Calculated properties

At the TASK level, an O vacancy near the interface of amorphous HfO2 on amorphous InGaZnO4 (1.0 Å into the amorphous InGaZnO4 from interface 1) (remark: one site in one model; one charge is only metastable; the glass itself may hold the carrier; includes a wider rearrangement of the stack; a lower structure may be missing; the same calculation in HSE06 missed its lab check) shows a transition level above valence band of amorphous InGaZnO4 (+2/0) of 2.73 eV.
According to TASK, an O vacancy with added 2 H near the interface of amorphous Al2O3 on amorphous InGaZnO4 (0.4 Å into the amorphous Al2O3 from interface 2) (remark: one site in one model; the passivant doesn't stay bonded at the defect; includes a wider rearrangement of the stack; an unsure charge correction; the same calculation in HSE06 missed its lab check) has a transition level above valence band of amorphous InGaZnO4 (+4/+2) of 2.02 eV.
At the TASK level, interstitial oxygen near the interface between amorphous SiO$_2$ and the underlying amorphous InGaZnO$_4$ (2.9 Å into the amorphous InGaZnO4 from interface 2, bonded to 2 O + 1 Zn at charge +2, bonded to 1 In + 1 Si + 2 Zn at charge -2) (remark: one site in one model; the glass itself may hold the carrier; its depth differs with its charge; the same calculation in HSE06 missed its lab check) shows a transition level above valence band of amorphous InGaZnO4 (+1/0) of 0.24 eV.